Calculated properties

r2SCAN ΔSCF predicts that P on Si's site next to a vacancy of Si in alpha-quartz SiO2 (space group P3221) (charge -3, atom: O with 1 P at 1.46 Å, 1.5 Å from the defect) (remark: such values missed their lab check) has a final-state (screening) part of the O 1s shift (relative to the perfect crystal) of -0.25 eV.
r2SCAN ΔSCF on r2SCAN+rVV10 geometries predicts that an O atom (in C2F3O2; bonded to C, and to Zn of the surface; one of 2 alike) of the adsorbed product of the step OH* + CF3COOH → O2CCF3* + H2O on hydroxylated wurtzite ZnO(0001), with 5.6 bridging OH per nm² (coverage 0.92 per nm²) (remark: its lab check passed, but had no case like this; the slab has an unscreened polarization field; the product may have lower forms) has a final-state (screening) part of the O 1s shift (relative to the substrate's own line) of 1.25 eV.
PBEsol ΔSCF on HSE06 geometries gives an O atom (bonded to 3 Al at 1.80 to 1.98 Å; 4.7 Å from the defect's centre; 1.2 Å into the amorphous Al2O3 from the interface) at an O vacancy (charge +2; 2.0 Å into the amorphous Al2O3 from the interface) in a stack of amorphous Al2O3 on amorphous InGaZnO4 (remark: atoms' shifts narrowly missed their lab check; one small model of the interface; includes a wider rearrangement of the stack; the band offset between the layers probably has the wrong sign) a final-state (screening) part of the O 1s shift (relative to the mean line inside the amorphous InGaZnO4 without the defect) of 1.17 eV.
PBEsol ΔSCF on HSE06+D3(BJ) geometries gives an O atom (bonded to 2 Hf at 1.99 to 2.02 Å with an angle of 153°; 1.7 Å from the defect's centre; 2.4 Å into the amorphous HfO2 from the interface) at an O vacancy (charge +2; 2.1 Å into the amorphous HfO2 from the interface) in a stack of amorphous HfO2/monolayer MoS2 stack (remark: atoms' shifts narrowly missed their lab check; one small model of the interface) a final-state (screening) part of the O 1s shift (relative to the mean line inside the amorphous HfO2 without the defect) of -0.17 eV.